Calculated properties

r²SCAN+rVV10 run on Sc-doped wurtzite GaN with Sc on 16.7% of cation sites, confined to alternate (0001) planes, monodomain state, Ga40Sc8N48 cell at its equilibrium lattice parameters finished: frozen-ion piezoelectric constant e33 = -0.90 C/m2, e33^int = 1.98 C/m2, C33 (clamped-ion) = 408 GPa
r²SCAN+rVV10 run on wurtzite GaN with Mg on 25% of the cation sites and Ge on 25% of the cation sites, stress-free, one quasi-random Ga24Mg12Ge12N48 cell, single domain finished: frozen-ion piezoelectric constant e33 = -0.69 C/m2, e33^int = 1.64 C/m2, C33 (clamped-ion) = 423 GPa